{"compound": "Sr3Ta2TiO9", "space_group": "P-3m1", "system": "neutral Sr vacancy (site 2 of 2), 30-atom cell", "method": "HSEsol", "average DOS within approximately ±0.4 eV of the Fermi level [states/eV per atom]": 0.184}
{"compound": "A15 IrTi3", "method": "r2SCAN-L", "average DOS within approximately ±0.4 eV of the Fermi level [states/eV per atom]": 1.340}
{"compound": "CrRh2Ni5 intermetallic", "space_group": "Pbam, No. 55", "system": "neutral point defect Va_Ni (site 1 of 3), 32-site supercell", "method": "PBEsol", "average DOS within approximately ±0.4 eV of the Fermi level [states/eV per atom]": 1.480, "electron spin polarization in an energy window around E_F [%]": -17.82, "highest spin moment of any atom [μ_B]": 0.893}
{"compound": "TiNiGe2 (titanium nickel germanide)", "space_group": "P4/nmm, No. 129", "system": "(100) facet, 5.5 Å thick film", "method": "PBEsol", "average DOS within approximately ±0.2 eV of the Fermi level [states/eV per atom]": 0.757}
{"compound": "(101) Cs2TeCl4Br2 surface", "space_group": "I4/mmm, No. 139", "system": "12.2 Å thick film", "method": "SevenNet-l3i5 (machine-learned potential)", "specific surface energy [J/m2]": 0.02}
{"compound": "(100) antiperovskite Cr3NAs surface", "system": "7.9 Å thick film", "method": "r2SCAN+rVV10", "remark": "doubtful: the cells may be in different spin or electronic states, so their differences needn't come from the stated change", "magnetic moment per atom [μB/atom]": 0.74}
{"compound": "Ba3Rh2O7 (barium rhodium oxide)", "space_group": "I4/mmm, No. 139", "system": "neutral point defect Va_Rh, 24-site supercell", "method": "r²SCAN", "average DOS within approximately ±0.4 eV of the Fermi level [states/eV per atom]": 0.364, "electron spin polarization in an energy window around E_F [%]": -33.14, "net spin magnetic moment per cell [μ_B]": 5.542, "highest spin moment of any atom [μ_B]": 1.249}
{"compound": "TaNi5", "space_group": "F-43m", "system": "neutral Ni-on-Ta antisite, 24-atom cell, Ni-rich", "method": "TM", "remark": "doubtful: it includes the strain energy of another functional's geometry", "defect formation enthalpy ΔH_f [eV]": 1.99}